{"compound": "CGeSi3", "space_group": "R3m", "method": "PET-MAD-S 1.6 (machine-learned potential)", "G_Hill [GPa]": 63.05, "Hill Young's modulus E_H [GPa]": 158.5, "elastic modulus C11 [GPa]": 179.6, "elastic modulus C12 [GPa]": 51.65, "elastic modulus C13 [GPa]": 69.27, "elastic modulus C33 [GPa]": 260.0}